Calculated properties

r²SCAN+rVV10 gives the ligand transfer F* + In(CH3)3 → CH3* + InF(CH3)2, which hands CH3 to a top Hf atom (originally bonded to 6 F) on amorphous form of HfF4 (1.39 nm² cell) (remark: one site of one small amorphous model) a product-state length of the new C-Hf bond of 2.17 Å.